Calculated properties

We ran DD-PBE0 on HSE06 geometries on a Ga dopant on a Mg site neighboring a B dopant on a Mg site (GaMg–BMg) in rock-salt MgO (charge +1, spin 1/2, about Cs symmetry, nucleus: Ga with 6 O at 1.96 to 2.13 Å, part of the defect, 3.47 Å from the atom with the most spin) (remark: this charge is never the stable one; the isotropic part lacks core polarization) and found that its isotropic ⁶⁹Ga hyperfine coupling a is -3.10 MHz and its axial ⁶⁹Ga hyperfine coupling b (A∥ = a + 2b) is 0.25 MHz. When the reaction RhCp(CO)2(g) + 25/4 O2(g) → Rh(s) + 5 CO2(g) + 2 CO(g) + 5/2 H2O(g) is calculated with rev-vdW-DF2 (remark: this method missed its lab check, putting depositions too far uphill), the electronic reaction energy is -25.05 eV, the reaction free energy with each gas at 1 bar (200 °C) is -26.28 eV, the reaction free energy with each gas at 1 bar (300 °C) is -26.56 eV and the reaction free energy with each gas at 1 bar (400 °C) is -26.83 eV. When a Li dopant on a Ga site neighboring an As dopant on a N site (LiGa–AsN) in wurtzite GaN (#186) (ground-state configuration in each charge state) is calculated with HSEsol (remark: not checked against measurements), the lowest principal value of the elastic dipole (positive if it expands the crystal) (charge -1, Fermi level at the valence band top) is 11.8 eV, the middle principal value of the elastic dipole (positive if it expands the crystal) (charge -1, Fermi level at the valence band top) is 19.9 eV and the highest principal value of the elastic dipole (positive if it expands the crystal) (charge -1, Fermi level at the valence band top) is 19.9 eV. We ran rev-vdW-DF2 on an ordered monolayer of the alcohol C18H38O (R-OH → RO* + ½ H2, R = octadecyl) on bare Au(111) surface (remark: not checked against measurements; without the herringbone reconstruction; a small difference, which magnifies errors) and found that its reaction energy per added molecule (on going from 3.92 to 4.58 per nm², negative if favourable) is -0.8 eV and its reaction energy per added molecule (on going from 4.58 to 5.49 per nm², negative if favourable) is -0.6 eV. We ran rev-vdW-DF2 on PtF6 adsorbed on Si-terminated PtSi(011) (axes b < a < c) precovered with 5.1 F per nm² (1.58 nm² cell) (remark: this method missed its lab check on clean surfaces; the surface itself rearranges; an adsorbed state may be short-lived; it may split as it lands) and found that its change in adsorption energy from the clean surface (positive if weaker) is 2.41 eV. We ran DFT (PBEsol) on Pd at the Σ5 (310)[001] symmetric tilt grain boundary in fcc Ir (one solute atom per 0.94 nm²) (remark: the same calculation in r2SCAN missed its lab check) and found that its segregation energy from a substitutional site in bulk Ir (negative if bound) (most stable site) is -0.56 eV. When SrO-ended tetragonal SrTiO₃(001) after HF adsorption at 0.8 per nm² on the bare surface (1.21 nm^2 surface supercell) is calculated with r2SCAN+rVV10, the shift of the vacuum level from the unmodified surface (against the potential deep in the slab) is 0.54 eV. We ran DFT (PBEsol) on an α-In2Se3-type monolayer of Al2SeTe2 (Se-Al-Te-Al-Te from the bottom) (relaxed from a polar start, fourfold metal below and sixfold above) (remark: not checked against measurements; rough, as the gap is nearly or fully closed; another form is lower than the polar one) and found that its thickness between its outer atomic planes is 6.71 Å, its height of the middle anion above the metals' mean is 0.424 Å, its out-of-plane 2D polarization (positive upward) is -10.92 pC/m and its electrostatic potential step (vacuum above minus below) is -1.233 V.